Computed values

[r²SCAN ΔSCF on r²SCAN+rVV10 geometries] adsorbate-free Co(0001), surface Co atom (bonded to 9 Co, and to Hf of the adsorbate; 0.1 Å below the adsorbate-free surface's top heavy atom; one of 2 alike) beside intact adsorbed HfF4, coverage 1.19 per nm² (remark: its lab check passed, but had no case like this; its calibration, in a metal, may not carry over; about the mean of a spin-split line): Co 2p3/2 binding energy (referenced to the Fermi level, calibrated to one measured line) = 778.29 eV